Calculated properties

formula	system	functional	remark	Ru Bader charge (ground state) [e]	Bader charge on Ru in the core-hole state, including the charge of the hole [e]
clean Ru(0001)	surface Ru atom (bonded to H and 9 Ru; level with the adsorbate-free surface's top heavy atom; one of 4 alike) beside reacted H2 (split into 2 × H (on Ru)), θ = 0.99 nm⁻²	r2SCAN on r2SCAN+rVV10 geometries	other products may be lower	0.02	-0.26
clean RuAl(110)	surface Ru atom (bonded to 6 Al and 4 Ru, and to N and O of the adsorbate; level with the adsorbate-free surface's top heavy atom) beside reacted NO (split into N (on Al and Ru) and O (on Al and Ru)), θ = 1.00 nm⁻²	r2SCAN on r2SCAN+rVV10 geometries	other products may be lower	-0.73	-0.79